Calculated properties

MgZnIn2 (space group R3m)
functional: r2SCAN
bulk modulus K: 48 GPa

AuRh₂Mg₂Sc₅ (space group P4/mbm, no. 127)
functional: r2SCAN
bulk modulus K: 83 GPa

AuSr₂As₂ (space group C2/m, no. 12)
functional: r2SCAN+rVV10
bulk modulus K: 55 GPa

K₂Ru(SO₄)₂·6H₂O (space group P2₁/c, no. 14)
functional: r2SCAN
bulk modulus K: 29 GPa

PdCo₃ (space group P6̄m2, no. 187)
functional: r2SCAN
bulk modulus K: 207 GPa

Zr2TeSe2 (space group Immm)
functional: r2SCAN+rVV10
bulk modulus K: 66 GPa

ZrAgInGa (space group Pmmm)
functional: r2SCAN
bulk modulus K: 104 GPa

BaTeS₂ (space group Imm2, no. 44)
functional: r2SCAN+rVV10
bulk modulus K: 28 GPa

ordered Hf₀.₅Zr₀.₅Zn₂ (space group Immm, no. 71)
functional: r2SCAN
bulk modulus K: 119 GPa

IrNiSc₂ (space group Fm3̄m, no. 225)
functional: r2SCAN
bulk modulus K: 147 GPa

Zn₂Rh₃V (space group P4/mmm, no. 123)
functional: r2SCAN
bulk modulus K: 210 GPa

Ga₂Rh₃Ti (space group Cmmm, no. 65)
functional: r2SCAN
bulk modulus K: 211 GPa

CrSb₃S₈ (space group R3̄m, no. 166)
functional: r2SCAN+rVV10
bulk modulus K: 38 GPa

hexagonal RbZnF3 (space group P63/mmc)
functional: r2SCAN
bulk modulus K: 68 GPa

Al₅GaCo₆ (space group Cmmm, no. 65)
functional: r2SCAN
bulk modulus K: 176 GPa

Pd₁₂Mn₃Ti (space group P4/mmm, no. 123)
functional: r2SCAN
bulk modulus K: 169 GPa